Computed values

DFT (PBEsol) run on AlGa3B4N8 (P3m1, trigonal), mercury incorporated on the boron sublattice (Hg_{B}) (site 1 of 4), 25% Hg substitution (remark: doubtful: the moment doesn't fit the electron count, so bands are partly filled on this k-mesh) finished: net μ_spin per cell = 0.780 μB, maximum atom-resolved spin moment = 0.628 μB
DFT (PBEsol) run on AlRbCs2Cl6 (Fm-3m, cubic), neutral rubidium self-interstitial (Rb_{i}), cell size N_atoms = 30 finished: net μ_spin per cell = 1 μB, maximum atom-resolved spin moment = 0.405 μB
r2SCAN meta-GGA run on Ga4TeSeS2, antimony incorporated on the selenium sublattice (Sb_{Se}) in a sheet, 1/4 substitution finished: net μ_spin per cell = 1 μB, maximum atom-resolved spin moment = 0.217 μB
r2SCAN+rVV10 run on NaFeSe2O8 (C2/m), Cl substituting for O (site 3 of 3), 1 in 24 finished: net μ_spin per cell = 14 μB, maximum atom-resolved spin moment = 3.940 μB